Computed values

- MnCo2Pt8 (C2/m): PBEsol mean distance from the Pt site to its 12 nearest neighbours 2.721 Å
- BaMgAg2As2O8 (P-3): TM mean electron effective mass 0.34 electron masses